compound, case, theory, remark, effective coordination number of Al, mean bond length around Al [Å], effective coordination number of Zr, mean bond length around Zr [Å], effective coordination number of O, mean bond length around O [Å]
"P42/nmc-phase ZrO2 whose cation sites are 12.5% Al and whose O sites are 3.12% vacant, the vacancies compensating the dopant", "coherent with the (111) plane of the polar phase at -2% biaxial strain, in its own most stable orientation, one SQS supercell (Zr28Al4O62)", r2SCAN+rVV10, "the tetragonal cell is distorted, and is tetragonal only on average", 4.2, 1.814, 6.6, 2.140, 3.1, 2.084